Ir-Al-In-Sn compound Ir$_4$AlIn$_2$Sn$_3$ (P2/m, monoclinic)
functional: DFT-r2SCAN
formation energy: -0.33 eV per atom

Zn8SSeTe6 (Pmm2), neutral Te self-interstitial, supercell size: 32 atoms, reference: pure elements
functional: r2SCAN+D4
formation energy: 2.14 eV

Nb$_3$Si$_2$ (niobium silicide) (P4/mbm, tetragonal)
functional: PET-OMAD-S (machine-learned potential)
bulk modulus: 173 GPa

Sr3NiAg (C2/m), (110) surface, 12.0 Å film
functional: DFT-r2SCAN
density of states within about 0.2 eV of the Fermi level: 0.796 states/eV per atom

WMoAl$_2$N$_4$ (tungsten molybdenum aluminum nitride) (P3m1, trigonal)
functional: DFT (LDA)
remark: doubtful: it includes the strain energy of another functional's geometry
formation energy: -1.02 eV per atom

ZnSnSSe (P3m1, trigonal), nanosheet, 3 ML
functional: DFT (LDA)
theoretical band gap: 0.77 eV

LiAgAlGaS4 (I-4)
functional: DFT-r2SCAN
electron effective mass: 0.29 electron masses

La-Ir-Zn-Pd compound La$_2$Ir$_2$ZnPd (C2/m, monoclinic)
functional: DFT (LDA)
remark: doubtful: it includes the strain energy of another functional's geometry
energy of mixing from LaIrPd and LaIrZn in the Imma structure: -60.55 meV/atom

Y2Pt6Al (C2/m), (001) surface, 12.0 Å film
functional: EV93
density of states within about 0.2 eV of the Fermi level: 0.453 states/eV per atom

TlNi$_3$O$_6$ (thallium nickel oxide) (C2/m, monoclinic), (100) facet, film thickness 9.4 Å
functional: DFT-PBEsol
density of states within about 0.2 eV of the Fermi level: 0.366 states/eV per atom
spin polarisation near the Fermi level: -40.34 %
largest spin moment on one atom: 0.782 μB

RhNbO$_4$ (rhodium niobium oxide) (I4$_1$md, tetragonal), (110) facet, film thickness 11.9 Å
functional: DFT-r2SCAN
surface energy: 1.36 J/m²

Ca$_4$AsBiO (I4mm, tetragonal)
functional: DD-r2SCANH
theoretical widest gap near the Fermi level: 2.061 eV
theoretical gap between filled and empty levels: 2.061 eV

VRh2Ga (I4/mmm), (100) surface, 5.9 Å film
functional: DFT-PBEsol
density of states within about 0.2 eV of the Fermi level: 1.133 states/eV per atom
spin polarisation near the Fermi level: 29.65 %
largest spin moment on one atom: 1.266 μB

Nb$_3$WVC$_5$ (niobium tungsten vanadium carbide) (R3m, rhombohedral), neutral C vacancy (site 5 of 5), pure-element reservoirs, 40-atom supercell
functional: DFT-r2SCAN
remark: doubtful
formation energy: -0.50 eV

Co-Al compound Co$_3$Al (Fm-3m, cubic), Ir on the Co site (next to 4 Al and 4 Co), sublattice concentration 1/24
functional: r2SCAN+rVV10
substitution energy: -0.37 eV

Sc4Ga2CN (P-3m1)
functional: BLYP
density of states within about 0.4 eV of the Fermi level: 0.536 states/eV per atom

Al3B2As5 (I-4m2), neutral Al vacancy (site 1 of 2), 50-atom cell, from the pure elements
functional: PET-OMat-S+D3(BJ) (machine-learned potential)
formation energy: 2.09 eV

Zn$_7$MgS$_5$Se$_3$ (Cm, monoclinic), neutral Zn vacancy (site 5 of 7), pure-element reservoirs, 32-atom supercell
functional: MACE-MPA-0 (machine-learned potential)
formation energy: 3.26 eV

Cu4ZrS4 (I-42m), (001) surface, 21.4 Å film
functional: DFT-PBEsol
surface energy: 0.24 J/m²

MoWS$_2$Se$_2$ (Pmn2$_1$, orthorhombic), Sc on the W site, sublattice concentration 1/4
functional: optB88-vdW
remark: doubtful: it includes the strain energy of another functional's geometry
substitution energy: -0.66 eV

SmNi2B2C (I4/mmm), (100) face, t_film = 7.2 Å
functional: DFT-PBEsol
theoretical band gap: 0.00 eV

ScSbSe$_3$ (P2$_1$/m, monoclinic)
functional: BEEF-vdW
volume: 28.6 Å³ per atom

ZrMoSi (Pnma), (100) surface, 3.5 Å film
functional: BLYP
density of states within about 0.2 eV of the Fermi level: 0.957 states/eV per atom

Mg$_2$NiSi (magnesium nickel silicide) (P6$_3$/mmc, hexagonal), (10-10) facet, film thickness 3.5 Å
functional: DFT-HSE06
density of states within about 0.4 eV of the Fermi level: 0.352 states/eV per atom